Q: What does r²SCAN give for the 119Sn Mössbauer parameters of LiRuSn4 in I4/mcm?
A: The isomer shift against CaSnO3 or SnO2 (Sn) is 2.11 mm/s, the quadrupole splitting (Sn) is 1.15 mm/s, the field gradient Vzz (Sn) is -12.9 ×10²¹ V/m² and the field gradient's asymmetry (Sn) is 0.71.

Task: estimate the r²SCAN result for the 119Sn Mössbauer parameters of AlSnTaO6 in P-31c.
Answer: isomer shift against CaSnO3 or SnO2 (Sn) 0.00 mm/s, quadrupole splitting (Sn) 0.06 mm/s, field gradient Vzz (Sn) -0.74 ×10²¹ V/m² and field gradient's asymmetry (Sn) 0.00

Q: What does r²SCAN give for the 119Sn Mössbauer parameters of Ba2Hg3Sn in Cm?
A: The isomer shift against CaSnO3 or SnO2 (Sn) is 2.16 mm/s, the quadrupole splitting (Sn) is 0.46 mm/s, the field gradient Vzz (Sn) is -5.30 ×10²¹ V/m² and the field gradient's asymmetry (Sn) is 0.50.

Task: estimate the r²SCAN result for the 119Sn Mössbauer parameters of BaAg3Sn in Imma.
Answer: isomer shift against CaSnO3 or SnO2 (Sn) 1.85 mm/s, quadrupole splitting (Sn) 0.67 mm/s, field gradient Vzz (Sn) 7.01 ×10²¹ V/m² and field gradient's asymmetry (Sn) 0.98